First-principles data

S diffusing along the Σ11 (113)[1-10] STGB of fcc Ag by DFT (r2SCAN) (remark: this method missed its lab check) => segregation energy from its most stable site in bulk Ag (negative if bound) -0.09 eV